Formula & Symmetry & Method & Result \\
\hline
CdPtBa (001) surface & Pnma & GGA-PBE & surface energy 0.61 J/m2 \\
SiC: 4H-SiC with 4 C and 1 H added, structure d24aa3 & - & PBEsol & energy from the start 0.92 eV \\